DFT results

Q: What does WC give for Ti2NbSb [Ama2, no. 40] (-0.75% (001) biaxial strain)?
A: The density of states within about 0.2 eV of the Fermi level is 1.384 states/eV per atom.